Simulation summary

Q: What does r2SCAN+rVV10 give for WCl6 adsorbed on bare RuAl(110) (coverage 1.00 per nm², intact) (remark: this method missed its lab check; at best metastable, as a reacted form is lower in r2SCAN+rVV10)?
A: The binding energy to the surface (negative if bound) is -2.99 eV.

Q: What does r2SCAN give for diffusion of the Mo vacancy along the coincidence interface of tetragonal MoSi2(110) with N-terminated wurtzite AlN(000-1) (domain-matched at 4:9 surface unit cells, 0.1° twist, AlN carrying strains of -2.8% and -3.1%) (remark: this method missed its lab check; an idealized interface)?
A: The defect segregation energy, E_seg, from the MoSi2 bulk to the boundary (negative for attraction) is -2.63 eV.

Q: What does r2SCAN+rVV10 give for a C atom (in C2H6N; bonded to 3 H and N; C-N 1.42 Å) of the adsorbed product of the step Hf(NMe2)4 → Hf(NMe2)3* + NMe2* on clean wz-ZnO(10-10) surface (coverage 0.75 × 10¹⁴ cm⁻²) (remark: the product may have lower forms)?
A: The d_min(C–H) is 1.09 Å, the largest bonded C–H distance is 1.16 Å and the vertical offset Δz from the highest non-H atom of the pre-adsorption surface is 2.2 Å.

Task: estimate the PBEsol result for polar orthorhombic (Pca21) ZrO2 with Ni on 9.38% of the cation sites and compensating vacancies on 4.69% of the O sites (stress-free, one quasi-random Zr29Ni3O61 cell, single domain, axis 1 the long one and 3 along the polarization as counted from fluorite) (remark: not checked against measurements).
Answer: e33 -0.54 C m⁻², e31 0.62 C m⁻², e32 -1.16 C m⁻², e15 0.25 C m⁻² and e24 0.92 C m⁻²

Task: estimate the ωB97M-V//ωB97X-D3(BJ) result for gaseous Mo(CO)4(PH3)⁺ (cation of: tetracarbonyl(phosphine)molybdenum).
Answer: multiplicity of the most stable spin state 2

Q: What does transition-state theory on r2SCAN+rVV10 give for bis(ethylcyclopentadienyl)ruthenium adsorbed on a full inhibitor layer of pyrrole (bound by pyrrole → C4H4N* + ½ H2; 4.0 per nm²), less one molecule per cell, on bare Cu(111) surface (A = 1.48 nm², P = 10 Pa) (remark: not checked against measurements; with estimated vibrations)?
A: The lg θ_eq for molecular adsorption at 250 °C, with no reactions considered is -4.5.

Task: estimate the CCSD(T)//PBE0-D3(BJ) result for the gas-phase reaction ZrCl3(dmae) → ZrCl3 + dmae (dmae: 2-dimethylaminoethoxo) (remark: not checked against measurements).
Answer: BDE at 298 K 563.0 kJ mol⁻¹

Q: What does transition-state theory on ωB97M-V//r2SCAN+rVV10 with a CCSD(T) cluster correction give for the reaction N-H* + SiH3(NSi2H6) → N-SiH2(NSi2H6)* + H2 (first ligand exchange) on NH2/NH-terminated β-Si3N4(0001) (6.0 NH2 nm⁻², 6.0 NH nm⁻²) (lateral cell area of 1.50 nm²) (remark: r2SCAN+rVV10 missed its lab check on barriers)?
A: The lg(k/s⁻¹), adsorbed state → TS, at 300 °C is -1.1 and the lg(k/s⁻¹), adsorbed state → TS, at 400 °C is 0.6.

Task: estimate the harmonic transition-state theory on RPBE//rev-vdW-DF2 result for the reaction cyclo[CH(SiI)CHCHCHCH]* → cyclo[CH(Si)CHCHCHCH]* + I* on Si-terminated Mo3Si(110).
Answer: log10 k_fwd (s⁻¹) at 200 °C 13.0, log10 k_fwd (s⁻¹) at 300 °C 13.1, log10 k_fwd (s⁻¹) at 400 °C 13.1 and log10 k_b (s⁻¹ per site, unit coverages) at 300 °C 8.2

Q: What does ωB97M-V without VV10//ωB97X-D3(BJ) give for gaseous HfOF (name: fluorooxohafnium)?
A: The magnitude of the dipole moment is 4.68 D.

Q: What does RPBE on rescaled r2SCAN geometries give for the Ru_Al-H_i pair in aluminum (#225) (supercell of 108 sites, d_pair = 1.72 Å, no host neighbors in common, CN(H–Al) = 3) (remark: not checked against measurements; takes r2SCAN's k-mesh correction, which is too large for this functional)?
A: The binding energy E_b (positive values indicate an attractive interaction) is -0.042 eV.

Q: What does harmonic transition-state theory on r2SCAN+rVV10//rev-vdW-DF2 give for the reaction Me-amd* + O* → CH3NC(CH3)NCH2* + OH* on Ru(0001) (Me-amd: N,N'-dimethylacetamidinate) (remark: the same calculation in rev-vdW-DF2 missed its lab check on barriers)?
A: The log₁₀(k_1/s⁻¹), forward step, per site with θ = 1 for each adsorbed reactant, T = 200 °C is -0.6, the log₁₀(k_1/s⁻¹), forward step, per site with θ = 1 for each adsorbed reactant, T = 300 °C is 1.8, the log₁₀(k_1/s⁻¹), forward step, per site with θ = 1 for each adsorbed reactant, T = 400 °C is 3.5 and the log10 k_b (s⁻¹ per site, unit coverages) at 300 °C is 4.4.

Task: estimate the HSE06 result for lanthanum- and gallium-doped Pca2_1 Hf0.5Zr0.5O2 with the two dopants on 3.12% and 3.12% of the cation sites respectively and 1.56% of the O sites vacant for charge compensation (no applied stress, one SQS realization with cell contents Hf15Zr15LaGaO63) (remark: not checked against measurements).
Answer: theoretical bandgap energy (counting any defect levels) 5.10 eV

Q: What does a collision-limit estimate on ωB97M-V//PBE0-D3(BJ) with Lindemann falloff give for the gas-phase reaction SiH3N(C(CH3)(NCH3))(CH3) → SiH3NC(CH3)(NCH3) + CH3 (remark: not checked against measurements; a species has a lower, rearranged form)?
A: The log10(k_max / s⁻¹) at 300 °C in 100 Pa N2, with k_max an upper bound on the rate constant is -12.3.

Task: estimate the HSE06 result for oxygen vacancy near the HfSiO4/Si(001) interface (5.7 Å deep in a-HfSiO4 on the lower Si(001) face, interface 2, 2 Si neighbours) (remark: one site in one model; shallow levels aren't counted).
Answer: Fermi-level-independent charge state within the band gap of Si 0.00 e

Task: estimate the scalar-relativistic r2SCAN result for an isolated neutral Cu–Ta atom pair (energetically most favorable electronic state identified).
Answer: energy of the second-lowest electron configuration found relative to the lowest at r = 0.35 Å 0.77 eV, energy of the second-lowest electron configuration found relative to the lowest at r = 0.6 Å 0.63 eV, energy of the second-lowest electron configuration found relative to the lowest at r = 0.7 Å 0.80 eV, energy of the second-lowest electron configuration found relative to the lowest at r = 1 Å 0.96 eV, energy of the second-lowest electron configuration found relative to the lowest at r = 1.1 Å 0.72 eV and energy of the second-lowest electron configuration found relative to the lowest at r = 1.2 Å 0.52 eV

Task: estimate the r2SCAN+rVV10 result for wurtzite AlN doped with In (25% of all cation sites), with the dopants restricted to alternating c-planes (no applied stress, Al36In12N48 supercell, polarization reversed uniformly by way of the layered hexagonal phase).
Answer: mean displacement of the anion sublattice relative to the cation sublattice 1.273 Å and average dynamical charge per anion along the switching path -2.96 e

Q: What does HSE06 give for carbon at the nitrogen position (C_{N}) in 2H-aluminum nitride (charge 0, spin 1/2, about Cs symmetry, nucleus: Al with 4 N at 1.89 to 1.92 Å, 4.79 Å from the atom with the most spin) (remark: the isotropic part lacks core polarization)?
A: The isotropic ²⁷Al HFCC is 5.41 MHz and the axial hyperfine coupling constant b of ²⁷Al with A∥ = a + 2b is 1.45 MHz.

Task: estimate the r2SCAN+rVV10 result for the etch step (*O)2SiF2 + CH3F(g) → (*O)SiF3 + *OCH3 (CH3F breaking the Si-O back bond; once the site has reacted with 1 HF) on a-SiO2 (4.1 OH/nm²) (central Si with r(Si–F) = 1.57, 1.58 Å and r(Si–O) = 1.60, 1.61 Å before reaction, scissile bond 1.61 Å, A_cell = 1.45 nm²) (remark: one patch of a glass that a learned potential made; one site of one small amorphous model; the surface is metastable, as it has a lower form).
Answer: Si-F distance at the transition state (a bond that the reaction forms) 1.72 Å, O-C distance at the transition state (a bond that the reaction forms) 2.20 Å, scissile F–C bond length in the transition structure 2.11 Å, scissile Si–O bond length in the transition structure 1.71 Å and TS imaginary frequency (lower bound) 450 cm^-1

Q: What does RPBE//PBE0-D3(BJ) give for the gas-phase reaction Ir(MeCp)(chd) → Ir(chd) + MeCp (chd: 1,3-cyclohexadiene) (remark: not checked against measurements)?
A: The reaction enthalpy at 298 K is 418.0 kJ mol⁻¹.

Task: estimate the transition-state theory on rev-vdW-DF2//r2SCAN+rVV10 result for tetrakis(ethylmethylamido)hafnium adsorbed on amorphous Si2N2O (1.7 NH2/nm², 3.4 OH/nm², 3.4 NH/nm²) (slab cell with a surface area of 1.18 nm²) (remark: not checked against measurements; crowded by its periodic images; one patch of a glass that a learned potential made; the slab has a lower form).
Answer: activation energy for molecular desorption from the Arrhenius equation at 250 °C 1.03 eV, base-10 logarithm of the rate constant for desorption of the intact molecule in s⁻¹ at 150 °C 10.1 and base-10 logarithm of the rate constant for desorption of the intact molecule in s⁻¹ at 250 °C 12.4

Q: What does HSE06 on r2SCAN+rVV10 geometries give for P42/nmc HfO2 containing 6.25 cation% Y, compensating O vacancies on 1.56% and further uncompensated O vacancies on 1.56% of the O sites (no applied stress, one SQS realization with cell contents Hf30Y2O62) (remark: the same calculation in r2SCAN+rVV10 missed its lab check; the tetragonal cell is distorted, and is tetragonal only on average)?
A: The E − E_Pca2_1 is 26.7 meV per formula unit.

Q: What does CCSD(T)//ωB97X-D3(BJ) give for the gas-phase protolysis RhCl3 + HCOOH → Rh(HCOO)Cl2 + HCl (remark: the same calculation in ωB97M-V missed its lab check on activation energies; a ground state's spin is unsure; its basis overbinds saddles with such heavy atoms, so the barrier is probably too low)?
A: The activation enthalpy at 298 K relative to the separated reactants on the triplet surface is -12.6 kJ mol⁻¹.

Task: estimate the HSE06 on r2SCAN geometries result for an O atom (bonded to 3 In and 1 Zn; 2.74 Å from the defect) at an O vacancy holding one H (charge -1; as H on metal; the missing O was bonded to 2 In and 2 Zn; nearest metals In at 1.7 Å, Zn at 1.8 Å, In at 2.1 Å, Zn at 2.3 Å and Ga at 3.4 Å) in InGaZnO4 in a low-density amorphous state at 5.24 g/cm³ (remark: such values missed their lab check; a learned potential made the glass; it may ionize in a larger cell; metals trap two of the electrons, and in HSE06 such forms are almost never as stable as charge +1).
Answer: ¹⁷O quadrupolar coupling constant C_Q 1.92 MHz